Calculated properties

Pm-3m YbPd(110) on Pnma YScO3(001) was studied in r2SCAN+rVV10 (remark: this method failed a lab check: work of separation), where its work of separation equals 1.92 J/m².

Within r2SCAN+rVV10, cubic VN(100) on top of hexagonal MgTe(101̄0) (remark: this method failed a lab check: work of separation) is found to have a work of separation of 0.64 J/m².